{"compound": "Re + Tl system (two neutral atoms in free space)", "system": "lowest potential curve found, separated-atom asymptote set to zero", "method": "scalar-relativistic Hartree-Fock", "remark": "not checked against measurements", "interatomic potential energy U(r) at r = 1 Å [eV]": 349.9, "interatomic potential energy U(r) at r = 1.1 Å [eV]": 224.7}
{"compound": "Ta + Pb system (two neutral atoms in free space)", "system": "lowest potential curve found, separated-atom asymptote set to zero", "method": "scalar-relativistic CCSD(T)", "remark": "not checked against measurements; lacks spin-orbit coupling, which matters here; less sure, as one determinant describes the pair poorly", "interatomic potential energy U(r) at r = 1.6 Å [eV]": 27.83}
{"compound": "Lu + Pb system (two neutral atoms in free space)", "system": "lowest potential curve found, separated-atom asymptote set to zero", "method": "scalar-relativistic LDA", "remark": "not checked against measurements; lacks spin-orbit coupling, which matters here", "interatomic potential energy U(r) at r = 1.2 Å [eV]": 136.1, "interatomic potential energy U(r) at r = 1.3 Å [eV]": 89.75, "interatomic potential energy U(r) at r = 1.4 Å [eV]": 59.42, "interatomic potential energy U(r) at r = 1.5 Å [eV]": 39.27, "interatomic potential energy U(r) at r = 1.6 Å [eV]": 25.77, "interatomic potential energy U(r) at r = 1.8 Å [eV]": 10.48}
{"compound": "single gas-phase pair of neutral Lu atoms", "system": "lowest potential curve found, separated-atom asymptote set to zero", "method": "scalar-relativistic LDA", "remark": "not checked against measurements", "interatomic potential energy U(r) at r = 0.9 Å [eV]": 420.9, "interatomic potential energy U(r) at r = 1 Å [eV]": 248.7, "interatomic potential energy U(r) at r = 1.1 Å [eV]": 150.7, "interatomic potential energy U(r) at r = 1.2 Å [eV]": 93.87, "interatomic potential energy U(r) at r = 1.3 Å [eV]": 58.94, "interatomic potential energy U(r) at r = 1.4 Å [eV]": 37.26}